monoclinic Ni₃PtCr in No. 12, (010) surface plane, 3.6 Å thick film by DFT (r2SCAN) -> surface formation energy 2.58 J/m^2
orthorhombic Ti₂ZrGeO₈ in No. 35 by rigid-ion Morse (force field) -> cell volume per atom 10.8 Å³/atom